DFT results

At the DFT-LDA level, Ruddlesden-Popper Ca4Hf3O10 (stress-free, space group P21/c, the ideal Ruddlesden-Popper cell's axes a ≤ b, single domain at 0 K and fixed strain) (remark: the Ruddlesden-Popper cell can't hold tilts that may lower it) shows a lowest principal static permittivity of 19.7, a middle principal static permittivity of 22.2 and a highest principal static permittivity of 23.2.